Simulation summary

When tetragonal Ba1 Cu2 O2 in I4$_1$/amd, No. 141 is calculated with DFT-r2SCAN, the κ$_L$ along the highest-κ direction at 300 K (r2SCAN, BTE) is 3.14 W/m·K.

We ran r²SCAN+rVV10 on orthorhombic Cs2 Pt1 S2 in Immm, No. 71 and found that its κ$_L$ along the highest-κ direction at 300 K (r2SCAN, BTE) is 10.00 W/m·K.

When 6H-SiC in P63mc is calculated with DFT-r2SCAN, the κ$_L$ along the highest-κ direction at 300 K (r2SCAN, BTE) is 420.59 W/m·K.

When tetragonal Al1 Cu2 In1 Te4 in I-4, No. 82 is calculated with DFT-r2SCAN, the κ$_L$ along the highest-κ direction at 300 K (r2SCAN, BTE) is 7.61 W/m·K.